Simulation summary

cubic TiIr7 (Fm-3m) was studied in DFT (r2SCAN), where its lattice constant a equals 7.694 Å.
A neutral aluminum vacancy defect (Vac_Al) (site 1 of 2) in monoclinic Ga3Al4N7 (C2/m) (supercell of 42 atoms) was studied in r2SCAN+rVV10 (remark: doubtful: the moment doesn't fit the electron count, so bands are partly filled on this k-mesh), where its net spin moment of the cell equals 2.822 μB and its largest spin moment on one atom equals 0.254 μB.
Within hybrid DFT (HSE06), a neutral germanium vacancy defect (Vac_Ge) (8-fold site) in trigonal Ru3PtNi3Ge4 (P3m1) (33-atom cell, chemical potentials of the pure elements) (remark: doubtful: it includes the strain energy of another functional's geometry) is found to have a formation energy of 3.23 eV.
Within hybrid DFT (HSE06), monoclinic CsAuSe2S(0 0 1) surface (C2/c) (thickness t = 7.0 Å) is found to have a mean distance to the nearest neighbour of 2.537 Å, a distance between the film's outermost nuclei of 6.273 Å and a shortest distance between two atoms of 2.222 Å.
Within vdW-DF-cx, neutral antisite aluminum on the gallium sublattice (Al_Ga) in trigonal ordered Ga0.125Al0.875P (P3m1) (64-atom cell, chemical potentials of the pure elements) (remark: doubtful: it includes the strain energy of another functional's geometry) is found to have a formation energy of -0.46 eV.
Within SCAN0, a chromium-for-bismuth substitution (Cr_Bi) (6-fold site) in laitakarite (Bi4Se3) (1 out of 16) is found to have a calculated widest gap near the Fermi level of 0.508 eV, a calculated gap between filled and empty levels of 0.508 eV and a largest spin moment on one atom of 3.364 μB.
The (11-20) surface of SrIrGaO6 (P312) (10.3 Å film) was studied in hybrid DFT (HSE06) (remark: doubtful: this k-mesh is coarse for a metal), where its electron affinity equals 6.02 eV.
Within hybrid DFT (HSE06), the (001) surface of HfNb2Sb (Cmcm) (5.3 Å film) is found to have a density of states within about 0.2 eV of the Fermi level of 0.689 states/eV per atom.
Within DFT (r2SCAN), neutral antisite cobalt on the titanium sublattice (Co_Ti) in tetragonal TiCo4Al5 (P4/mmm) (40-atom cell, chemical potentials of the pure elements) (remark: doubtful: it includes the strain energy of another functional's geometry) is found to have a formation energy of 0.45 eV.
Within optPBE-vdW, tetragonal plutonium oxybromide(1 0 0) surface (P4/nmm) (thickness t = 10.1 Å) (remark: doubtful) is found to have a work function of 3.64 eV.
Within r2SCAN+D3(BJ)-ATM, an aluminum-for-silicon substitution (Al_Si) in trigonal Sn3Ge8Si (P3m1) (1 out of 4) (remark: doubtful) is found to have a substitution energy of -0.25 eV.
Within DFT (r2SCAN), a bismuth-for-silicon substitution (Bi_Si) (site 3 of 3) in orthorhombic pentaniobium trisilicide (Fmmm) (1 out of 12) is found to have a lattice constant a of 9.383 Å, a lattice constant b of 9.427 Å, a lattice constant c of 11.96 Å, a mean distance from the doped site to its 9 nearest neighbours of 2.757 Å and a change in volume per atom of 2.628 %.
HfNi2Si2 (I4/mmm) was studied in optPBE-vdW, where its density of states within about 0.4 eV of the Fermi level equals 0.543 states/eV per atom.
Within hybrid DFT (HSE06), a germanium-for-sulfur substitution (Ge_S) (3-fold site) in chalcostibite copper antimony disulfide (Pnma) (1 out of 16) (remark: doubtful) is found to have a substitution energy of 2.53 eV.
Within DFT (r2SCAN), Ge substituting for P (site 2 of 4) in In5AlP4Sb2 (P1) (1 in 8) is found to have a substitution energy of 1.37 eV.
cubic CmO2(1 1 0) surface (Fm-3m) (thickness t = 9.5 Å) was studied in PBEsol+SOC, where its magnetic moment equals 1.87 μB per atom.
monoclinic MnIr5 (P2/m) was studied in PET-OMat-S (machine-learned potential), where its bulk modulus equals 233 GPa.
monoclinic PtSbAs (P21/c) was studied in DFT-PBEsol, where its formation energy equals -0.47 eV per atom.
Within hybrid DFT (HSE06), monoclinic ZrSi2O6(0 0 1) surface (C2/c) (thickness t = 7.6 Å) is found to have a mean distance to the nearest neighbour of 1.669 Å, a distance between the film's outermost nuclei of 7.378 Å and a shortest distance between two atoms of 1.604 Å.
Within r2SCAN+D3(BJ), a scandium-for-tantalum substitution (Sc_Ta) in 2H-tantalum diselenide (1 out of 8) is found to have a lattice constant a of 3.480 Å, a lattice constant c of 13.00 Å, a mean distance from the doped site to its 6 nearest neighbours of 2.661 Å and a change in volume per atom of 2.075 %.
Within PET-MAD-S 1.6 (machine-learned potential), orthorhombic Zr3SiN (Cmcm) is found to have a formation energy of -1.32 eV per atom.
Within r2SCAN+rVV10, a nickel-for-silver substitution (Ni_Ag) in monoclinic Ag2HgGeSe2Te2 (C2) (1 out of 8) (remark: doubtful: the moment doesn't fit the electron count, so bands are partly filled on this k-mesh) is found to have a net spin moment of the cell of 1.31 μB and a largest spin moment on one atom of 0.993 μB.
A tungsten-for-iron substitution (W_Fe) in hexagonal Fe3Sn (1 out of 18) was studied in GAM, where its density of states within about 0.4 eV of the Fermi level equals 0.750 states/eV per atom, its spin polarisation near the Fermi level equals -49.52 %, its net spin moment of the cell equals 45.16 μB and its largest spin moment on one atom equals 2.787 μB.
A neutral arsenic vacancy defect (Vac_As) (site 5 of 6) in rhombohedral Ga6AlAs6Sb (R3m) (42-atom cell, chemical potentials of the pure elements) was studied in hybrid DFT (HSE06) (remark: doubtful: it includes the strain energy of another functional's geometry), where its formation energy equals 3.77 eV.
An iodine-for-sulfur substitution (I_S) in beta-CuCNS (R3m) (1 out of 8) was studied in optB88-vdW, where its net spin moment of the cell equals 1 μB and its largest spin moment on one atom equals 0.542 μB.
Within hybrid DFT (HSE06), tetragonal CoNiCuAl3(1 1 0) surface (P4mm) (thickness t = 4.1 Å) is found to have a calculated band gap of 0.00 eV.
Within hybrid DFT (HSE06), tetragonal Rh2ZnIn2(1 0 0) surface (P4/mbm) (thickness t = 13.0 Å) is found to have a calculated band gap of 0.00 eV.
Within DFT-PBEsol, a calcium-for-niobium substitution (Ca_Nb) in D022 niobium trialuminide (I4/mmm) (1 out of 9) is found to have a density of states within about 0.4 eV of the Fermi level of 0.224 states/eV per atom.
Within DFT (r2SCAN), a neutral Te vacancy (site 2 of 9) in a sheet of Bi3InSb2Te9 (30-atom cell) (remark: doubtful) is found to have an electron affinity of 4.67 eV.
Within DFT (r2SCAN), Nb substituting for Ti (site 1 of 2) in Cu2Ti3O8 (C2/m) (1 in 6) (remark: not the ground state) is found to have a substitution energy of 0.91 eV.
A thin film exposing the (11-20) face of KZnP (film thickness ~10 Å, plane indexed on the ordered lattice, Rb replacing the outermost K atoms) was studied in DFT-PBEsol, where its mean distance to the nearest neighbour equals 2.571 Å, its height between the outermost atoms equals 9.094 Å and its distance from a replaced site to the nearest atom of the rest of the film equals 3.314 Å.
Within DFT (r2SCAN), a niobium-for-zinc substitution (Nb_Zn) (site 4 of 5) in 15R-zinc sulphide (R3m) (6.67% Nb-doped) is found to have a net spin moment of the cell of 2.992 μB.